Computed values

Within PBEsol, ordered In₀.₂₅Ga₀.₂₅Al₀.₅Sb₀.₅As₀.₅ (Cm) (uniaxial strain ε = +3.6% along [010]) is found to have an energy relative to the unstrained structure of 7.995 meV per atom and a σ_uniaxial (tensile > 0) of 2.582 GPa.
Within r2SCAN, half-Heusler ScPtSb (F-43m) (-2% biaxial strain in the (110) plane) is found to have an energy relative to the unstrained structure of 13.04 meV per atom and an average in-plane stress (σxx + σyy)/2 (tensile > 0) of -5.022 GPa.
Within PBEsol, BaScSiF (P4/nmm) (+1.5% biaxial strain in the (100) plane, other dimensions held) is found to have an energy relative to the unstrained structure of 3.397 meV per atom and an average in-plane stress (σxx + σyy)/2 (tensile > 0) of 1.449 GPa.
Within PET-OMat-S (machine-learned potential), Fe₅Ni (P4/mmm) (uniaxial strain ε = +1.5% along [001]) (remark: not the ground state) is found to have an energy relative to the unstrained structure of 1.418 meV per atom and a σ_uniaxial (tensile > 0) of 2.814 GPa.
Sr₂ZnO₃ (Pnma) (ε_biax = -1% in the (100) plane) was studied in r2SCAN, where its energy relative to the unstrained structure equals 1.470 meV per atom and its average in-plane stress (σxx + σyy)/2 (tensile > 0) equals -1.637 GPa.
In3AlAs2Sb2 (Pmm2) (+3% uniaxial strain along [010]) was studied in LDA, where its energy relative to the unstrained structure equals 5.627 meV per atom and its σ_uniaxial (tensile > 0) equals 2.046 GPa.
ε-indium sulfide (sheared by +3% between the [0001] and [11̄00] axes) was studied in LDA, where its energy relative to the unstrained structure equals 1.253 meV per atom and its shear stress τ equals 0.622 GPa.
Within SOGGA, BaSr₅SSe₃Te₂ (Cm) (uniaxial strain ε = -2.4% along [100]) is found to have an energy relative to the unstrained structure of 5.044 meV per atom and a σ_uniaxial (tensile > 0) of -2.142 GPa.
Within SCAN+rVV10, HfSiO4 (I41/amd) (+1.5% uniaxial strain along [001], other dimensions held) is found to have an energy relative to the unstrained structure of 3.346 meV per atom and a σ_uniaxial (tensile > 0) of 7.183 GPa.
Ga₃VO₇ (R3m) (ε_biax = +1% in the (112̄0) plane) was studied in PBEsol, where its energy relative to the unstrained structure equals 1.605 meV per atom and its average in-plane stress (σxx + σyy)/2 (tensile > 0) equals 2.163 GPa.
HfMoSn2S8 (C2/m) (+1.5% biaxial strain in the (010) plane, other dimensions held) was studied in PET-OMat-S (machine-learned potential), where its energy relative to the unstrained structure equals 3.000 meV per atom and its average in-plane stress (σxx + σyy)/2 (tensile > 0) equals 1.296 GPa.
cubic indium nitride (+2% strain along the [110] axis, no transverse cell relaxation) was studied in SOGGA11, where its energy relative to the unstrained structure equals 3.797 meV per atom and its σ_uniaxial (tensile > 0) equals 3.992 GPa.
AlInSbBi (Pmm2) (ε_biax = -2.4% in the (010) plane) was studied in vdW-DF2, where its energy relative to the unstrained structure equals 8.711 meV per atom and its average in-plane stress (σxx + σyy)/2 (tensile > 0) equals -1.474 GPa.
Within r2SCAN, MgHgZnSe3 (P3m1) (-3% biaxial strain in the (11-20) plane, other dimensions held) is found to have an energy relative to the unstrained structure of 18.86 meV per atom and an average in-plane stress (σxx + σyy)/2 (tensile > 0) of -4.058 GPa.
Within TM, Cs₃TlF₄ (R3m) (ε_biax = -2% in the (0001) plane) is found to have an energy relative to the unstrained structure of 2.559 meV per atom and an average in-plane stress (σxx + σyy)/2 (tensile > 0) of -0.659 GPa.
Within PBEsol, Na2ZnSiS2Se2 (Fmm2) (+2.4% biaxial strain in the (010) plane) is found to have an energy relative to the unstrained structure of 7.596 meV per atom and an average in-plane stress (σxx + σyy)/2 (tensile > 0) of 2.043 GPa.
perovskite Ti₃AlC (uniaxial strain ε = +0.75% along [110]) was studied in SevenNet-l3i5 (machine-learned potential), where its energy relative to the unstrained structure equals 0.440 meV per atom and its σ_uniaxial (tensile > 0) equals 1.284 GPa.
Within PBEsol+D3(BJ), BaZnO₂ (barium zincate) (Cmcm) (ε_biax = +1% in the (010) plane) is found to have an energy relative to the unstrained structure of 1.701 meV per atom and an average in-plane stress (σxx + σyy)/2 (tensile > 0) of 1.753 GPa.
rhombohedral bismuth selenide (uniaxial strain ε = +2.4% along [112̄0]) was studied in LDA, where its energy relative to the unstrained structure equals 3.202 meV per atom and its σ_uniaxial (tensile > 0) equals 1.565 GPa.
Within AM05, B₂Al₄P₅As (P3m1) (ε_biax = +0.75% in the (0001) plane) is found to have an energy relative to the unstrained structure of 1.140 meV per atom and an average in-plane stress (σxx + σyy)/2 (tensile > 0) of 1.366 GPa.
Within PBEsol, BaMgZrSe4 (P4/nbm) (+2.4% biaxial strain in the (001) plane, other dimensions held) is found to have an energy relative to the unstrained structure of 5.988 meV per atom and an average in-plane stress (σxx + σyy)/2 (tensile > 0) of 1.222 GPa.
Within PBEsol, BaCu2O2 (I41/amd) (+6.75% shear strain between [001] and [100]) is found to have an energy relative to the unstrained structure of 3.947 meV per atom and a shear stress τ of 1.196 GPa.
pseudocubic Si₃P₄ (P4̄3m) (ε_biax = +1.5% in the (110) plane) was studied in MACE-MPA-0+D3(BJ) (machine-learned potential), where its energy relative to the unstrained structure equals 4.169 meV per atom and its average in-plane stress (σxx + σyy)/2 (tensile > 0) equals 2.392 GPa.
Within SCAN+rVV10, AgAlS₂ (silver aluminum sulfide) (P3m1) (ε_biax = -1% in the (101̄0) plane) is found to have an energy relative to the unstrained structure of 2.223 meV per atom and an average in-plane stress (σxx + σyy)/2 (tensile > 0) of -1.721 GPa.